First-principles data

TiV (space group Imma) was studied in rVV10, where its mean density of states in a window of roughly ±0.2 eV centred on EF equals 1.697 states/eV per atom and its Fermi velocity averaged over the Fermi surface equals 2.234 10⁵ m/s.